{"compound": "MoP2O7", "space_group": "P21", "method": "r²SCAN+U", "formation energy [eV/atom]": -2.35}
{"compound": "Rb2USe3S", "space_group": "Immm", "method": "r²SCAN+rVV10", "formation energy [eV/atom]": -1.37}
{"compound": "orthorhombic NbCs2O4H", "space_group": "No. 36", "method": "DFT (r2SCAN)", "formation energy [eV/atom]": -2.21}
{"compound": "MnPd5Bi", "space_group": "P4/mmm", "method": "DFT (r2SCAN)", "formation energy [eV/atom]": -0.32}
{"compound": "monoclinic ScNaK2Cl6", "space_group": "No. 14", "method": "r²SCAN+rVV10", "formation energy [eV/atom]": -2.40}
{"compound": "tetragonal NaPmSe2O8", "space_group": "No. 119", "method": "DFT (r2SCAN)", "formation energy [eV/atom]": -1.67}
{"compound": "hexagonal BiCuYb", "space_group": "No. 186", "method": "DFT (r2SCAN)", "formation energy [eV/atom]": -0.55}
{"compound": "tetragonal GaNi3Y2Si4", "space_group": "No. 115", "method": "DFT (r2SCAN)", "formation energy [eV/atom]": -0.79}